Calculated properties

Calculations on a (010)-oriented surface of monoclinic Mo2AsS2 (space group P21/m) (thickness t = 4.7 Å) with r2SCAN+rVV10 yield a surface energy of 1.34 J/m2.

Calculations on a (110)-oriented surface of tetragonal Sc-Fe-Al compound ScFeAl2 (space group P4/mmm) (thickness t = 6.2 Å) with r2SCAN+rVV10 yield a surface energy of 1.68 J/m2.

Calculations on a (100)-oriented surface of tetragonal La-Rh-Ag-Ga compound LaRhAgGa2 (space group P4/nmm) (thickness t = 8.6 Å) with PET-OMAD-S (machine-learned potential) yield a surface energy of 1.04 J/m2.

Calculations on the (010) surface of AgCdGaTe3 (space group Cm) (6.7 Å film) with r2SCAN+D3(BJ) yield a surface energy of 0.38 J/m2.

With DFT-PBEsol, we obtain for a (11-20)-oriented surface of rhombohedral Ba-Rh-Ag-In compound BaRhAg2In4 (space group R-3m) (thickness t = 11.5 Å) a surface energy of 0.71 J/m2.

With SevenNet-0 (machine-learned potential), we obtain for the (101) surface of CrIr (space group P4/mmm) (4.3 Å film) a surface energy of 1.78 J/m2.

With DFT-PBEsol, we obtain for a (010)-oriented surface of monoclinic Ca-Ni-In compound CaNi2In2 (space group C2/m) (thickness t = 9.9 Å) a surface energy of 1.14 J/m2.

With OFR2, we obtain for the (100) surface of BaIrNiSi2 (space group I-4m2) (8.0 Å film) (remark: doubtful: it includes the strain energy of another functional's geometry) a surface energy of 1.17 J/m2.

With DFT-PBEsol, we obtain for a (010)-oriented surface of monoclinic Ga3NPSb (space group Cm) (thickness t = 3.7 Å) a surface energy of 0.43 J/m2.

With SOGGA, we obtain for the (100) surface of Zn2NBr (space group Pna21) (15.5 Å film) (remark: doubtful: it includes the strain energy of another functional's geometry) a surface energy of 0.68 J/m2.

Calculations on a (110)-oriented surface of alpha-CV2 (thickness t = 7.1 Å) with DFT (LDA) (remark: doubtful: it includes the strain energy of another functional's geometry) yield a surface energy of 3.54 J/m2.

Calculations on a (001)-oriented surface of cubic manganese cobalt silicide Mn3CoSi (space group P213) (thickness t = 6.0 Å) with PET-OMat-S (machine-learned potential) yield a surface energy of 2.48 J/m2.

Calculations on a (110)-oriented surface of orthorhombic zinc titanium oxide ZnTiO3 (space group Cmc21) (thickness t = 11.8 Å) with rigid-ion Morse (force field) yield a surface energy of 1.78 J/m2.

With hybrid DFT (HSE06), we obtain for the (0001) surface of MgPd4Sn2 (space group R-3m) (7.2 Å film) (remark: doubtful: it includes the strain energy of another functional's geometry) a surface energy of 0.62 J/m2.

Calculations on a (11-20)-oriented surface of hexagonal Mg-Zn compound Mg5Zn (space group P-6m2) (thickness t = 9.4 Å) with hybrid DFT (HSE06) (remark: doubtful: it includes the strain energy of another functional's geometry) yield a surface energy of 0.73 J/m2.

Calculations on a (010)-oriented surface of orthorhombic Y-Pt-Ag compound YPtAg (space group Cmcm) (thickness t = 19.0 Å) with r2SCAN+SOC yield a surface energy of 1.60 J/m2.

Calculations on the (0001) surface of Zn4Al (space group R-3m) (10.9 Å film) with DFT-PBEsol yield a surface energy of 0.77 J/m2.

Calculations on a (11-20)-oriented surface of rhombohedral CsICl6 (space group R-3m) (thickness t = 10.0 Å) with DFT-PBEsol yield a surface energy of 0.02 J/m2.

Calculations on a (010)-oriented surface of orthorhombic Ag2TeS2Se (space group Cmc21) (thickness t = 12.6 Å) with DFT (LDA) (remark: doubtful: it includes the strain energy of another functional's geometry) yield a surface energy of 0.07 J/m2.

With hybrid DFT (HSE06), we obtain for a (100)-oriented surface of monoclinic Ag-Ga-Al compound Ag2GaAl6 (space group C2/m) (thickness t = 12.7 Å) (remark: doubtful: it includes the strain energy of another functional's geometry) a surface energy of 1.02 J/m2.

With PET-OMAD-S (machine-learned potential), we obtain for a (101)-oriented surface of tetragonal Zr-Ru-Rh compound Zr4RuRh (space group P4/mmm) (thickness t = 12.5 Å) a surface energy of 1.97 J/m2.

With HSE12s+SOC, we obtain for a (010)-oriented surface of monoclinic potassium gold chloride K5AuCl4 (space group C2/m) (thickness t = 8.9 Å) (remark: doubtful: it includes the strain energy of another functional's geometry) a surface energy of 0.24 J/m2.

With DFT (r2SCAN), we obtain for a (0001)-oriented surface of rhombohedral iridium palladium arsenide IrPd3As8 (space group R-3) (thickness t = 3.5 Å) (remark: doubtful: the cells may differ in a second way, such as a distortion that only some of them made, so their differences needn't come from the stated change) a surface energy of 0.85 J/m2.

With DFT (LDA), we obtain for a (010)-oriented surface of orthorhombic mercury zinc sulfide Hg2Zn3S5 (space group Imm2) (thickness t = 9.9 Å) (remark: doubtful: it includes the strain energy of another functional's geometry) a surface energy of 0.42 J/m2.